DFT (LDA) predicts that a neutral oxygen interstitial defect in monoclinic Cd2K2STe2 [No. 12] (28-atom cell, from the pure elements) (remark: doubtful: it includes the strain energy of another functional's geometry) has a formation energy of -1.25 eV.